Simulation summary

formula, symmetry, system, theory, remark, result
Hf₅SnN₈, C2/m, -, r2SCAN, -, V/N 13.1 Å^3/atom
(113)-oriented TiVGa₆ surface, P4/mmm, -, r²SCAN+rVV10, -, surface energy σ 1.58 J/m^2
Li₂Al₂GeTe₆, C2, -, DD-RSH-CAM with spin-orbit coupling, -, "calculated bandgap difference (lowest direct − fundamental, DD-RSH-CAM) 0.31 eV"
Ti₁₂SiN₁₆, I-43m, -, r2SCAN, -, net magnetization 0.00 Bohr magnetons per atom
(116)-oriented LaNdWO₆ surface, I4₁cd, -, r2SCAN, -, surface energy σ 0.68 J/m^2
CsNa₂As, Pmmn, -, r²SCAN+rVV10, -, rigidity modulus 8 GPa; Young's modulus E 20 GPa
TbTa3O9, C2/m, -, HSE06, 4f levels left out, calculated Eg (with SOC) 3.78 eV
Pt₂GaGeSe₈, P2/m, -, r²SCAN+D4, -, rigidity modulus 26 GPa; Young's modulus E 67 GPa
alpha-manganese pyrovanadate, -, -, r²SCAN+U, -, incompressibility 85 GPa
Pd₉Zn₉Si₂, I4mm, -, r2SCAN, -, formation energy ΔEcp relative to the most competing phases 29 meV per atom; DOS(EF) 0.28 per eV per atom
(001)-oriented TaVO₅ surface, P4/n, -, PET-MAD, -, machine learning force field (MLFF) energy of nondissociative H₂O adsorption at MLFF-relaxed geometries -0.78 eV
Cu2SnTe3, Imm2, (101) surface, r²SCAN+rVV10, -, surface energy σ 0.42 J/m^2